Calculated properties

At the LAK on r2SCAN geometries level, an O atom (bonded to 3 In at 2.05 to 2.20 Å) in amorphous InGaZnO4 quenched at 3 K/ps (undefected host, quenched structure no. 3) (remark: such values missed their lab check; a learned potential made the glass) shows a C_Q(¹⁷O) of 3.09 MHz.

According to RPBE on rescaled r2SCAN geometries, a free-standing (10-10) slab, 1.12 nm thick, of Pd2Si [No. 189] (14-atomic-layer slab, Pd-terminated on both sides, unrelaxed spacing of 0.34 Å to the subsurface Si layer) (remark: not checked against measurements) has a formation energy per atom relative to the parent bulk crystal at 0 K of 0.189 eV atom⁻¹ and an excess energy normalized by the nominal surface area at 0 K of 1.17 J/m².

According to optB88-vdW//rev-vdW-DF2, MoF5* + AlH2* → MoF4* + AlH2F* on Mo(110) (remark: this method puts whole depositions too far uphill) has a reaction energy relative to isolated adsorbed species, without coadsorbate interactions of -1.42 eV.

According to transition-state theory on r2SCAN+rVV10, the etch step *Zr + *OH + HF(g) → *Zr-F + H2O(g) (HF turning OH into H2O; once the site has reacted with 1 HF) on clean (001)-oriented slab of monoclinic ZrO2 (cell area 1.07 nm²) (remark: not checked against measurements; a barrierless path may exist; a lower path may exist; the products lie above the transition state; the surface is metastable, as it has a lower form) has a log10 of the pseudo-first-order rate constant in s⁻¹ per free site, from the gas at 1 Torr and 600 °C of 4.4, a log10 of the rate constant (s⁻¹) from the adsorbed state at 25 °C of 3.5, a log10 of the rate constant (s⁻¹) from the adsorbed state at 250 °C of 7.5 and a log10 of the rate constant (s⁻¹) from the adsorbed state at 600 °C of 9.7.